{"compound": "elpasolite K₂NaAlF₆", "system": "(111)-plane biaxial strain: +0.75%", "method": "DFT (PBE)", "remark": "doubtful", "hole effective mass m_h* harmonically averaged over directions [m_e]": 4.048}
{"compound": "Pt3NiAl4", "space_group": "R3", "method": "DFT (PBEsol)", "volume [Å^3/atom]": 14}
{"compound": "MnI₂", "system": "two-dimensional (2D) nanosheet", "method": "DFT (r2SCAN)", "remark": "not the ground state", "ionization potential (IP) [eV]": 6.0}
{"compound": "B2 AuMg", "method": "DFT (PBE)", "a-axis length [angstrom]": 3.303, "density [g/cm^3]": 10.19, "mean distance to the closest neighbouring atom [angstrom]": 2.861, "shortest Au nearest-neighbour distance [angstrom]": 2.861, "distance from Au to its farthest first-shell neighbor [angstrom]": 2.861, "observed": "a = 3.259 Å (CsCl type)"}
{"compound": "tetragonal NaCuCdTe₂", "space_group": "P-4m2", "method": "SCAN", "volume [Å^3/atom]": 28}
{"compound": "rhombohedral LaSc₂In₂N₅", "space_group": "R3m", "method": "PET-OMAD-S+D3(BJ) (machine-learned potential)", "remark": "without LO-TO splitting", "highest phonon wavenumber at q = 0 (without LO–TO splitting) [cm-1]": 580}
{"compound": "rhombohedral RuIr", "space_group": "R-3m", "method": "CHGNet 0.3.0 (machine-learned potential)", "volume [Å^3/atom]": 14}
{"compound": "orthorhombic Ta₅TiC₆", "space_group": "Cmmm", "system": "uniaxial strain ∥ [100]: +0.75%", "method": "DFT (PBEsol)", "a-axis length [angstrom]": 4.455, "c [angstrom]": 4.418, "density [g/cm^3]": 13.08, "mean distance to the closest neighbouring atom [angstrom]": 2.188, "mean lateral strain ε_lat [%]": -0.119}
{"compound": "gamma TiAl", "method": "DFT (r2SCAN)", "bulk modulus B [GPa]": 122, "observed": "TiAl (γ, P4/mmm): bulk modulus 111 GPa"}
{"compound": "AgCuCl2", "space_group": "P3m1", "system": "at 2 GPa", "method": "DFT (PBE)", "lowest optical-branch frequency at the BZ center (negative for an imaginary mode) [cm-1]": 13.85}
{"compound": "monoclinic ordered Ge₀.₂Si₀.₈C", "space_group": "Cm", "system": "uniaxial strain ∥ [010]: +3%", "method": "GFN1-xTB (tight binding)", "ΔE vs. the undeformed cell [meV/atom]": 10.41, "longitudinal stress in uniaxial tension (+) or compression (−) [GPa]": 9.630}
{"compound": "TiAl3-type Pd₃Ta", "method": "AM05", "calculated energy gap [eV]": 0.0}